crystal, system, method, remark, result
amorphous SiO2 with 4.1 OH per nm², "reaction [C2H3O2]* + Ru(cymene)(chd) → [C2H3O2]Ru(cymene)* + chd (Ru(cymene)(chd) = (1,3-cyclohexadiene)(p-cymene)ruthenium) at a full inhibitor layer of acetic acid (bound by AcOH + OH* → C2H3O2* + H2O; 3.4 per nm²), less one molecule per cell,, 1.45 nm² cell, gas at 10 Pa", transition-state theory on rev-vdW-DF2//r2SCAN+rVV10, "not checked against measurements; from a constrained structure, not a true saddle; one patch of a glass that a learned potential made; the slab has a lower form; the true top may be higher; with estimated vibrations", log10 of the rate constant of the reaction from the adsorbed state in s⁻¹ (250 °C) -16.6
"a-Si2N2O with NH2, OH and NH surface densities of 1.7, 3.4 and 3.4 nm⁻²", "reaction OH* + aniline → NHPh* + H2O, 1.18 nm² cell, gas at 10 Pa", transition-state theory on HSE06-D3(BJ)//r2SCAN+rVV10, r2SCAN+rVV10 missed its lab check on sticking probabilities; its edge-sharing tetrahedra may be unusually reactive; one patch of a glass that a learned potential made; the slab has a lower form; with estimated vibrations, log10 of the rate constant of the reaction from the adsorbed state in s⁻¹ (250 °C) -4.0
bare Ru(0001), "reaction Ru(dmbd)(CO)3 → C9H9O3Ru* + H* (by C-H scission; Ru(dmbd)(CO)3 = tricarbonyl(2,3-dimethylbutadiene)ruthenium) at a full inhibitor layer of pyridine (bound by pyridine → pyridine*; 2.5 per nm²), 1.57 nm² cell, gas at 10 Pa", transition-state theory on optB88-vdW//r2SCAN+rVV10, not checked against measurements; with estimated vibrations, log10 of the rate constant of the reaction from the adsorbed state in s⁻¹ (250 °C) -9.1
bare TiN(100) slab, "reaction MoCl5 → MoCl4* + Cl* at a full inhibitor layer of benzotriazole (bound by benzotriazole → C6H4N3* + ½ H2; 5.0 per nm²), less one molecule per cell,, 1.78 nm² cell, gas at 10 Pa", transition-state theory on optB88-vdW//r2SCAN+rVV10, "not checked against measurements; from a constrained structure, not a true saddle; its electronic state is in doubt; the adsorbed precursor is ionized, so this holds only at about one per cell; the rate leaves out the wait in a deeper state, so may be far too fast; the top may be a constrained point on the way into the layer; with estimated vibrations", log10 of the rate constant of the reaction from the adsorbed state in s⁻¹ (400 °C) 0.5
amorphous WO3 with 4.1 OH/nm² (model of the native oxide on W), "reaction O-[C4H13NSi]* + HfCl4 → O-HfCl3* + [C4H13NSi]Cl at a full inhibitor layer of bis(dimethylamino)dimethylsilane (bound by SiMe2(NMe2)2 + 2 H* → SiC4H13N* + C2H7N; 2.0 per nm²), less one molecule per cell,, 1.46 nm² cell, gas at 10 Pa", transition-state theory on optB88-vdW//r2SCAN+rVV10, not checked against measurements; an upper limit; one patch of a glass that a learned potential made; the product isn't quite the equation's; with estimated vibrations, log10 of the rate constant of the reaction from the adsorbed state in s⁻¹ (250 °C) -18.7
amorphous Si3N4 with 4.3 NH2 and 4.3 NH per nm², "reaction [C2H3O2]* + Ru(EtCp)(dmpd) → dmpd* + [C2H3O2]Ru(EtCp) (Ru(EtCp)(dmpd) = (2,4-dimethylpentadienyl)(ethylcyclopentadienyl)ruthenium) at a full inhibitor layer of acetic acid (bound by AcOH + NH2* → C2H3O2* + NH3; 4.3 per nm²), 1.16 nm² cell, gas at 10 Pa", transition-state theory on HSE06-D3(BJ)//r2SCAN+rVV10, "not checked against measurements; from a constrained structure, not a true saddle; its edge-sharing tetrahedra may be unusually reactive; one patch of a glass that a learned potential made; the slab has a lower form; with estimated vibrations", log10 of the rate constant of the reaction from the adsorbed state in s⁻¹ (250 °C) -41.9
Mo(110) (clean surface), "reaction RuCp2 → Ru(C5H5)* + C5H5* (RuCp2 = bis(cyclopentadienyl)ruthenium), 1.12 nm² cell, gas at 10 Pa", transition-state theory on rev-vdW-DF2//r2SCAN+rVV10, this method missed its lab check on sticking probabilities; a higher saddle may lie on the way; crowded by its periodic images; the adsorbed molecule has a nearly broken bond; with estimated vibrations, log10 of the rate constant of the reaction from the adsorbed state in s⁻¹ (250 °C) 2.7
bare W(110), "reaction [S]* + HfCp(NMe2)3 → NMe2* + [S]Hf(C5H5)(NMe2)2* (HfCp(NMe2)3 = (cyclopentadienyl)tris(dimethylamido)hafnium) at a full inhibitor layer of butanethiol (bound by BuSH → C4H9* + S* + ½ H2; 2.7 per nm²), 1.48 nm² cell, gas at 10 Pa", transition-state theory on optB88-vdW//r2SCAN+rVV10, "not checked against measurements; from a constrained structure, not a true saddle; with estimated vibrations", log10 of the rate constant of the reaction from the adsorbed state in s⁻¹ (250 °C) -9.1
Cu(111) (clean surface), "reaction Ru(tmm)(CO)3 → Ru(tmm)(CO)2* + CO* (Ru(tmm)(CO)3 = tricarbonyl(trimethylenemethane)ruthenium) at a full inhibitor layer of hexanethiol (bound by HexSH → C6H13S* + ½ H2; 6.1 per nm²), less one molecule per cell,, 1.48 nm² cell, gas at 10 Pa", transition-state theory on optB88-vdW//r2SCAN+rVV10, "not checked against measurements; an unconfirmed saddle; the inhibitors move aside, over an unknown barrier; with estimated vibrations", log10 of the rate constant of the reaction from the adsorbed state in s⁻¹ (250 °C) -16.6
"amorphous MoO3 surface bearing 4.1 OH groups per square nanometer, a model of the native oxide on Mo metal", "reaction SiMe2(NMe2)2 → SiMe2(NMe2)* + NMe2* (SiMe2(NMe2)2 = bis(dimethylamino)dimethylsilane), 1.46 nm² cell, gas at 10 Pa", transition-state theory on HSE06-D3(BJ)//r2SCAN+rVV10, r2SCAN+rVV10 missed its lab check on sticking probabilities; a structure isn't fully relaxed; an electron probably moves on adsorption; one patch of a glass that a learned potential made; the adsorbed molecule is an ion; with estimated vibrations, log10 of the rate constant of the reaction from the adsorbed state in s⁻¹ (250 °C) -0.5
a-HfO2 (6.7 OH/nm²), "reaction O-H* + HfCp2Cl2 → O-Hf(C5H5)2Cl* + HCl (HfCp2Cl2 = dichlorobis(cyclopentadienyl)hafnium) at a full inhibitor layer of acetylacetone (enol) (bound by Hacac + OH* → C5H7O2* + H2O; 3.3 per nm²), less one molecule per cell,, 1.19 nm² cell, gas at 10 Pa", transition-state theory on optB88-vdW//r2SCAN+rVV10, "not checked against measurements; a higher saddle may lie on the way; from a constrained structure, not a true saddle; one patch of a glass that a learned potential made; the true top may be higher; with estimated vibrations", log10 of the rate constant of the reaction from the adsorbed state in s⁻¹ (250 °C) -15.9
a-Al2O3 (7.2 OH/nm²), "reaction [C4H10N]* + MoO2Cl2 → Cl* + [C4H10N]MoO2Cl* at a full inhibitor layer of butylamine (bound by BuNH2 + OH* → C4H10N* + H2O; 3.6 per nm²), less one molecule per cell,, 1.11 nm² cell, gas at 10 Pa", transition-state theory on ωB97M-V//r2SCAN+rVV10, not checked against measurements; an unconfirmed saddle; one patch of a glass that a learned potential made; other bonds change too; the slab has a lower form; with estimated vibrations, log10 of the rate constant of the reaction from the adsorbed state in s⁻¹ (400 °C) 2.9